Simulation summary

DFT (r2SCAN) run on TiMnNiAl (F-43m), at 300 K finished: median heat-carrier MFP = 40 nm, thermal-conductivity-weighted median phonon group velocity = 3.7 km/s, τ_median of heat-conducting phonons = 13 ps
r2SCAN+U run on La2NiCoO6 (R-3), at 600 K finished: median heat-carrier MFP = 2.1 nm, thermal-conductivity-weighted median phonon group velocity = 2.5 km/s, τ_median of heat-conducting phonons = 1.1 ps
r2SCAN+U run on trigonal BiFeSbO6 (P312), at 600 K finished: median heat-carrier MFP = 14 nm, thermal-conductivity-weighted median phonon group velocity = 2.7 km/s, τ_median of heat-conducting phonons = 4.8 ps
r2SCAN+rVV10 run on orthorhombic BaMgS2 (Pmmn), at 600 K finished: median heat-carrier MFP = 10 nm, thermal-conductivity-weighted median phonon group velocity = 2.5 km/s, τ_median of heat-conducting phonons = 4.0 ps
DFT (r2SCAN) run on MnGa (R-3m), at 300 K finished: median heat-carrier MFP = 22 nm, thermal-conductivity-weighted median phonon group velocity = 2.5 km/s, τ_median of heat-conducting phonons = 6.7 ps
DFT (r2SCAN) run on hexagonal La3CdAlS7 (P63), at 600 K finished: median heat-carrier MFP = 23 nm, thermal-conductivity-weighted median phonon group velocity = 2.4 km/s, τ_median of heat-conducting phonons = 6.8 ps
DFT (r2SCAN) run on monoclinic Al2O3 (C2/m), at 300 K finished: median heat-carrier MFP = 110 nm, thermal-conductivity-weighted median phonon group velocity = 5.8 km/s, τ_median of heat-conducting phonons = 20 ps
r2SCAN+rVV10 run on VO2F (Pnma), at 300 K finished: median heat-carrier MFP = 9.0 nm, thermal-conductivity-weighted median phonon group velocity = 2.9 km/s, τ_median of heat-conducting phonons = 3.1 ps
DFT (r2SCAN) run on tetragonal FeSn2 (I4/mcm), at 600 K finished: median heat-carrier MFP = 17 nm, thermal-conductivity-weighted median phonon group velocity = 2.4 km/s, τ_median of heat-conducting phonons = 6.5 ps
r2SCAN+U run on SrMnO3 (C2221), at 600 K finished: median heat-carrier MFP = 1.4 nm, thermal-conductivity-weighted median phonon group velocity = 2.5 km/s, τ_median of heat-conducting phonons = 0.66 ps
DFT (r2SCAN) run on monoclinic ZnGeO3 (C2/c), at 600 K finished: median heat-carrier MFP = 13 nm, thermal-conductivity-weighted median phonon group velocity = 3.1 km/s, τ_median of heat-conducting phonons = 3.3 ps
r2SCAN+rVV10 run on 1T-ZrTe2 (P-3m1), at 300 K finished: median heat-carrier MFP = 44 nm, thermal-conductivity-weighted median phonon group velocity = 1.8 km/s, τ_median of heat-conducting phonons = 19 ps
DFT (r2SCAN) run on SbO2 (Pna21), at 300 K finished: median heat-carrier MFP = 44 nm, thermal-conductivity-weighted median phonon group velocity = 2.7 km/s, τ_median of heat-conducting phonons = 16 ps
DFT (r2SCAN) run on ν-DyBO3, at 600 K finished: median heat-carrier MFP = 8.9 nm, thermal-conductivity-weighted median phonon group velocity = 2.8 km/s, τ_median of heat-conducting phonons = 2.8 ps
DFT (r2SCAN) run on hexagonal Ca3BN3 (P63/m), at 300 K finished: median heat-carrier MFP = 28 nm, thermal-conductivity-weighted median phonon group velocity = 3.7 km/s, τ_median of heat-conducting phonons = 7.6 ps
DFT (r2SCAN) run on triclinic Gd3AuO6 (P-1), at 600 K finished: median heat-carrier MFP = 39 nm, thermal-conductivity-weighted median phonon group velocity = 2.6 km/s, τ_median of heat-conducting phonons = 13 ps